Calculated properties

PBEsol gives the band of the O-C stretch of CH3 bonded to O (mixed with the Hf-O stretch of O bonded to C and Hf; the highest in wavenumber of 3 such; one mode per cell) at the reacting site before the step O-Hf(OMe)3* + H2O → O-Hf(OH)(OMe)2* + MeOH (earlier: Hf(OMe)4 monomer binds at O-H and loses OMe as MeOH) on α-cristobalite SiO2(101) with 4.9 single silanols per nm² (1.6 nm² cell) (remark: such values missed their lab check in r2SCAN+rVV10) a harmonic vibrational wavenumber ν̃ of 1210 cm^-1. RPBE at r2SCAN's lattice gives C on O's site next to N on O's site in HfO2 (Pca21) (charge 0, at a 4-fold site of O, C1 symmetry, local vibrational mode: the only one, mainly a stretch of N-C) (remark: its lab check passed, but had no case like this) an ω_harm of 986 cm^-1. PBEsol gives the band of the rock of CH3 bonded to N (the highest in wavenumber of 3 such; one mode per cell) at the reacting site after the step SiMe3(NMe2) → SiMe3* + NMe2* on bare GaN(101̄0) surface (1.0 nm² cell) (remark: the product may have lower forms) a harmonic vibrational wavenumber ν̃ of 1214 cm^-1. rev-vdW-DF2 gives the band of the skeletal bend at C bonded to three C and Ru (mixed with the skeletal bend at Ru bonded to five C and two Si; the lower in wavenumber of 2 such; one mode per cell) at the reacting site after the step Si-H* + Ru(EtCp)(dmpd) → Si-Ru(EtCp)* + Hdmpd (dmpd = 2,4-dimethylpentadienyl) on Si(100)-(2×1), with one H on each dimer atom (1.2 nm² cell) (remark: the product may have lower forms) a harmonic vibrational wavenumber ν̃ of 428 cm^-1.